Computed values

β-Si3N4(10-10) slab carrying 4.5 NH2 and 4.5 NH per square nanometer, recoil ejection of N from the surface, single recoil event of 17.59 eV, N knocked outward at 0° to the surface normal, starting 2.70 Å below the highest atom, 3 N-Si bonds to the substrate, 1.32 nm² supercell at 0 K
functional: r2SCAN molecular dynamics
normal component of the N kinetic energy after 3.53 fs: 15.58 eV
normal component of the N kinetic energy after 7.42 fs: 11.37 eV
normal component of the N kinetic energy after 11.32 fs: 6.82 eV
normal component of the N kinetic energy after 17.73 fs: 3.16 eV
normal component of the N kinetic energy after 26.86 fs: 1.93 eV
normal component of the N kinetic energy after 37.25 fs: 1.58 eV

initially adsorbate-free Cu(110) slab with N added at an areal density of 16.7 nm⁻², recoil ejection of N from the surface, single recoil event of 6.146 eV, N knocked outward at 0° to the surface normal, starting 0.05 Å below the highest atom, 4 N-Cu bonds to the substrate, 0.72 nm² supercell at 0 K
functional: r2SCAN molecular dynamics
normal component of the N kinetic energy after 6.02 fs: 5.16 eV
normal component of the N kinetic energy after 12.94 fs: 3.43 eV
normal component of the N kinetic energy after 20.2 fs: 1.98 eV
normal component of the N kinetic energy after 32.44 fs: 0.93 eV
normal component of the N kinetic energy after 48.85 fs: 0.49 eV
normal component of the N kinetic energy after 71.31 fs: 0.27 eV